First-principles data

compound, space group, theory, "near-Fermi-level density of states (DOS, window half-width ≈ 0.2 eV) [states/eV per atom]", mean Fermi velocity ⟨vF⟩ [10⁵ m/s]
YGa3, "Pm-3m, cubic", LDA, 0.380, 7.989